Computed values

[transition-state theory on r2SCAN+rVV10] aminated m-HfO2(001) (3.8 μ-NH2 and 3.8 μ-OH per nm²), reaction C4H9S* + H* → BuSH at a full inhibitor layer of butanethiol (bound by BuSH + NH2* → C4H9S* + NH3; 3.8 per nm²), simulation cell cross-section 1.06 nm² (remark: this method missed its lab check on layers' densities and losses; a lower path may exist; the slab has a lower form): log10(r_net / s⁻¹) per site at 150 °C, competing reactions neglected = -1.1, log10(r_net / s⁻¹) per site at 250 °C, competing reactions neglected = 2.7, log10(r_net / s⁻¹) per site at 350 °C, competing reactions neglected = 5.2, log10(r_net / s⁻¹) per site at 450 °C, competing reactions neglected = 6.7